[r²SCAN with the gap of HSE06, with independent particles] ordered PbHf0.75Ti0.25O3 [Pc]: maximum principal index of refraction at λ = 532 nm = 2.44
[r²SCAN with the gap of HSE06, with independent particles] SnTa2O6 [R3m]: maximum principal index of refraction at λ = 532 nm = 2.42
[r²SCAN with the gap of HSE06, with independent particles] Na2LiCa3Mg3Sb2AsTe3 [P31m]: maximum principal index of refraction at λ = 532 nm = 3.20
[r²SCAN with the gap of HSE06, with independent particles] BaPbTi2O6 [Amm2]: maximum principal index of refraction at λ = 532 nm = 2.48